{"compound": "MgCuO2", "space_group": "No. 11", "method": "r²SCAN", "formation energy [eV per atom]": -1.80}
{"compound": "In2Ga3AlP6", "space_group": "No. 6", "method": "PET-OMat-S (machine-learned potential)", "formation energy [eV per atom]": -0.37}
{"compound": "InAu3O2", "space_group": "No. 51", "method": "SevenNet-0 (machine-learned potential)", "formation energy [eV per atom]": -0.30}
{"compound": "layered hexagonal aluminum nitride", "method": "PET-OMat-S (machine-learned potential)", "formation energy [eV per atom]": -1.35, "experiment": "AlN (P63mc): formation enthalpy = -318 kJ/mol (298.15 K)"}